DFT results

DFT (r2SCAN) gives nickel aluminum arsenide (Ni4AlAs3) (space group P-6m2, #187) (remark: metallic, and in good metals electrons carry most of the heat) a bulk modulus divided by modulus of rigidity of 2.91, a longitudinal wave speed cL of 5.47 km/s, a transverse wave speed cT of 2.65 km/s, an average acoustic velocity of 2.98 km/s, a characteristic Debye temperature Θ of 369 K and an amorphous limit of the lattice thermal conductivity of 1.0 W/m·K. r²SCAN+rVV10 gives C30H24CdN4O8 (space group P-1, #2) a bulk modulus divided by modulus of rigidity of 2.53, a longitudinal wave speed cL of 3.95 km/s, a transverse wave speed cT of 2.01 km/s, an average acoustic velocity of 2.25 km/s, a characteristic Debye temperature Θ of 314 K and an amorphous limit of the lattice thermal conductivity of 0.97 W/m·K.